Calculated properties

Formula, Symmetry, Case, Method, Remark, Result
Sn6SiO8, "F-43m, No. 216", "germanium incorporated on the tin sublattice, doped with 16.7% germanium", HISS, -, computed widest gap near the Fermi level 2.636 eV; computed gap between filled and empty levels 2.636 eV
La5Pd5Zn2, "C2/m, No. 12", -, HSE, -, density of states within about 0.4 eV of the Fermi level 0.519 states/eV per atom
La2Cu2GeSn, "P-6m2, No. 187", -, DFT-LDA, doubtful, density of states within about 0.2 eV of the Fermi level 0.475 states/eV per atom
MgPt2Si2, C2/m, -, r2SCAN+SOC, -, energy of formation -0.7 eV per atom
Sn2TiTe3Se3, "P1, No. 1", -, mBEEF, doubtful: it includes the strain energy of another functional's geometry, energy of mixing from Sn2TiSe6 and Sn2TiTe6 in the P-31m structure 3.654 meV/atom
Na2ThF6, "P-31m, No. 162", "neutral sodium self-interstitial, 27-atom supercell", GGA-PBEsol, doubtful, net spin moment of the cell 0.481 μB; largest spin moment on one atom 0.121 μB
Ti6CrIr5, Cmmm, -, PET-OMat-S (machine-learned potential), -, energy of formation -0.8 eV per atom
CsRbOsO4 (100) surface, "I-4, No. 82", t_film = 13.2 Å, HSEsol+SOC, -, computed band gap 2.4 eV
VMnNi14, "P4/mmm, No. 123", "neutral antisite vanadium on the nickel sublattice (site 5 of 5), 32-site supercell, all Δμ = 0 relative to the elemental phases", GGA-PBEsol, -, defect formation energy -0.6 eV
Hf4AlP, I422, -, GGA-PBEsol, -, density of states within about 0.4 eV of the Fermi level 0.500 states/eV per atom
BaMgIn3Ga, "P3m1, No. 156", -, SOGGA11, -, energy of formation -0.3 eV per atom
RuCu2Al6 (11-20) surface, "P-3m1, No. 164", t_film = 8.1 Å, r²SCAN, -, work function 4.5 eV